LDA on r2SCAN+rVV10 geometries run on free-standing (211) slab of antipolar orthorhombic (Pbca) Hf0.5Zr0.5O2 with 5 cation layers, (hkl) in the 10.0 × 5.2 × 5.1 Å cell setting, Hf/Zr ordered in alternate planes, in-plane εxx = εyy = -3%, no adsorbates (remark: not checked against measurements) finished: γ_surf (mean of both faces, relative to the equally strained crystal) = 1.34 J m-2, energy with respect to strain-free monoclinic bulk (P21/c) = 419.6 meV per cation, E_bulk(parent crystal, same strain) − E_bulk(monoclinic P21/c, unstrained) = 64.8 meV per cation, magnitude of the vacuum potential step across the slab = 0.61 eV